At the DFT-r2SCAN level, the (310) surface plane of Gd3Ni6In2 (Im-3m, #229) shows a surface energy σ of 1.3 J m⁻².
At the r²SCAN+rVV10 level, the (111) surface plane of Y2BiO (P4/nmm, #129) shows a surface energy σ of 1.0 J m⁻².
According to DFT-r2SCAN, the (11-21) surface of BaMg2Au3 (P6/mmm) has a surface energy σ of 0.7 J m⁻².
According to DFT-r2SCAN, the (331) surface plane of ZnBe3Se4 (P-43m, #215) has a surface energy σ of 0.7 J m⁻².
At the r²SCAN+rVV10 level, the (131) surface plane of Sc3GeSe2 (C2/m, #12) shows a surface energy σ of 0.8 J m⁻².
According to DFT-r2SCAN, the (100) surface plane of PdAl3 (P21/m, #11) has a surface energy σ of 0.9 J m⁻².
According to DFT-r2SCAN, the (010) surface plane of Nb15MoB16 (Cmm2, #35) has a surface energy σ of 3.3 J m⁻².
At the DFT-r2SCAN level, the (100) surface plane of Zr2Ta3Ga2Ge2 (P21/c, #14) shows a surface energy σ of 2.2 J m⁻².
According to DFT-r2SCAN, the (13-1) surface plane of Zr2Ni6Cu (C2/m, #12) (spin-restricted) has a surface energy σ of 2.4 J m⁻².
At the r²SCAN+rVV10 level, the (11-3) surface plane of Tl3PbBi (C2/m, #12) shows a surface energy σ of 0.4 J m⁻².
At the DFT-r2SCAN level, the (201) surface plane of FeSi-type RuSi (P213, #198) shows a surface energy σ of 2.3 J m⁻².
According to r²SCAN+D4, the (10-17) surface plane of Sb4SeS2 (R-3m, #166) has a surface energy σ of 0.4 J m⁻².
At the r²SCAN+rVV10 level, the (102) surface plane of CdIn2GeN4 (I-42m, #121) shows a surface energy σ of 1.8 J m⁻².
According to r²SCAN+rVV10, the (102) surface plane of CuHg2AlSe4 (I-4, #82) (another cut of the same face) (remark: may be polar) has a surface energy σ of 0.6 J m⁻².
At the DFT-r2SCAN level, the (111) surface plane of SrCu9Si4 (I4/mcm, #140) shows a surface energy σ of 1.5 J m⁻².
According to r²SCAN+rVV10, the (01-12) surface plane of PdAu (R-3m, #166) has a surface energy σ of 1.6 J m⁻².
According to DFT-r2SCAN, the (11-22) surface plane of Y3Mg2Pd3 (P63/mcm, #193) has a surface energy σ of 1.2 J m⁻².
At the DFT-r2SCAN level, the (101) surface plane of SrCu9Sn4 (I4/mcm, #140) shows a surface energy σ of 1.1 J m⁻².
At the r²SCAN+rVV10 level, the (102) surface of Zr24P8H (P2) shows a surface energy σ of 2.1 J m⁻².
At the DFT-r2SCAN level, the (11-20) surface plane of LiTi2Ir3 (P-3m1, #164) shows a surface energy σ of 2.5 J m⁻².
At the DFT-r2SCAN level, the (111) surface plane of CePtSi2 (Cmcm, #63) shows a surface energy σ of 1.4 J m⁻².
According to r²SCAN+rVV10, the (310) surface plane of Mo7TeF48 (Im-3m, #229) has a surface energy σ of 0.0 J m⁻².
According to DFT-r2SCAN, the (001) surface plane of SrLaInO4 (Pca21, #29) has a surface energy σ of 1.0 J m⁻².
At the DFT-r2SCAN level, the (111) surface plane of Ba8W7MoN24 (P1, #1) shows a surface energy σ of 0.7 J m⁻².
At the r²SCAN+rVV10 level, the (20-21) surface plane of NiAs-type NbS shows a surface energy σ of 1.3 J m⁻².
According to r²SCAN+rVV10, the (011) surface plane of Mg3Ni2Ga9 (Immm, #71) (spin-restricted) has a surface energy σ of 1.1 J m⁻².
According to DFT-r2SCAN, the (11-20) surface plane of Sr4RuO6 (R-3c, #167) has a surface energy σ of 0.9 J m⁻².
At the r²SCAN+rVV10 level, the (01-11) surface of Ba6PtTi5O18 (P3m1) (remark: may be polar) shows a surface energy σ of 1.4 J m⁻².
According to DFT-r2SCAN, the (112) surface plane of VNi2Ir (I-4m2, #119) (spin-restricted) has a surface energy σ of 2.5 J m⁻².
According to DFT-r2SCAN, the (001) surface plane of monoclinic Bi2Te2O5(TeO3)2 has a surface energy σ of 0.2 J m⁻².
According to r²SCAN+rVV10, the (102) surface plane of NaCuIn2Te4 (I-4, #82) has a surface energy σ of 0.4 J m⁻².
At the DFT-r2SCAN level, the (10-10) surface plane of Li3Pd3Be2 (P-62m, #189) shows a surface energy σ of 1.0 J m⁻².